First-principles data

Within RPBE//rev-vdW-DF2, the surface reaction MoO2I2(ads) + Si(ads) → MoO2I(ads) + SiI(ads) on Mo(110) bearing 10.7 preadsorbed Si per nm² (surface cell area 1.12 nm²) (remark: a lower path, on which other bonds change too, may exist; only an estimate, as no saddle converged; a reactant or product has no intact minimum; further bonds break past the saddle) is found to have a difference in gas-referenced transition-state energy between the covered and clean surfaces (covered − clean) of 2.55 eV.

Within RPBE//rev-vdW-DF2, the reaction SiH3Cl* → SiH2Cl* + H* on Si-terminated tetragonal MoSi2(112) precovered with 3.6 (Cp) per nm² (surface cell area 1.65 nm²) (remark: the layer rearranges into a higher form than its reference, and a lower one may exist; the search may have missed a lower arrangement of the layer; the clean surface's cell may differ in width; it binds differently on the clean surface) is found to have a difference in gas-referenced transition-state energy between the covered and clean surfaces (covered − clean) of 1.13 eV.

the elementary step CH3* → CH2* + H* on the Si-precovered (15.8 per nm²) Si-terminated PtSi(011) surface, axes b < a < c (surface cell area 1.58 nm²) was studied in RPBE//rev-vdW-DF2 (remark: the barrier may be too high, as the path starts above the reactants' lowest state; the surface itself rearranges; the search may have missed a lower arrangement of the layer), where its difference in gas-referenced transition-state energy between the covered and clean surfaces (covered − clean) equals 0.42 eV.

Within rev-vdW-DF2, the reaction Ru(C2H5)Cp(CO)2* → Ru(C2H5)Cp(CO)* + CO* on Ru(10-15) precovered with 8.9 NH per nm² (surface cell area 1.69 nm²) (remark: this method missed its lab check on clean surfaces' barriers; it binds differently on the clean surface) is found to have a difference in gas-referenced transition-state energy between the covered and clean surfaces (covered − clean) of 2.04 eV.

the reaction SiH3Cl* → SiH2Cl* + H* on Si-terminated TaSi2(10-12) precovered with 7.9 CH3O per nm² (1.53 nm² cell) was studied in rev-vdW-DF2 (remark: this method missed its lab check on clean surfaces' barriers; the layer has a lower arrangement that the search missed; the saddle has no imaginary mode on a rigid slab; the surface itself rearranges; the search may have missed a lower arrangement of the layer; may include a further rebuilding of the surface; the saddle is mainly another motion than the bond's breaking), where its difference in gas-referenced transition-state energy between the covered and clean surfaces (covered − clean) equals 0.85 eV.

the reaction Ir(hfac)(CO)2* → Ir(CO)2* + hfac* on Ir(111) precovered with 5.6 NH per nm² (1.61 nm² cell, hfac: hexafluoroacetylacetonate) was studied in r2SCAN+rVV10//rev-vdW-DF2 (remark: the same calculation in rev-vdW-DF2 missed its lab check on clean surfaces' barriers; the layer has a lower arrangement that the search missed; the barrier may be too high, as the path starts above the reactants' lowest state; counts from the reactant's rearranged layer; the top may be too high, as its layer is in a higher form than the reactant's; the search may have missed a lower arrangement of the layer; the clean surface's value is doubtful), where its difference in gas-referenced transition-state energy between the covered and clean surfaces (covered − clean) equals 0.95 eV.

the reaction Cu(dmap)2* → Cu(CH3N(CH3)CH2CH(CH2)O)(dmap)* + H* on Al-terminated θ-CuAl2(001) precovered with 1.6 dmap per nm² (1.83 nm² cell, dmap: 1-dimethylamino-2-propoxide) was studied in RPBE//rev-vdW-DF2 (remark: the surface itself rearranges; the layer rearranges into a higher form than its reference, and a lower one may exist; it binds differently on the clean surface), where its difference in gas-referenced transition-state energy between the covered and clean surfaces (covered − clean) equals 2.01 eV.

the reaction NiCp(NO)* → Ni(NO)* + (Cp)* on Ni/Si-terminated NiSi(111) precovered with 1.9 (Cp) per nm² (surface cell area 1.54 nm²) was studied in r2SCAN+rVV10//rev-vdW-DF2 (remark: the same calculation in rev-vdW-DF2 missed its lab check on clean surfaces' barriers; the surface itself rearranges; only an estimate, as no saddle converged; the clean surface's cell may differ in width), where its difference in gas-referenced transition-state energy between the covered and clean surfaces (covered − clean) equals 0.72 eV.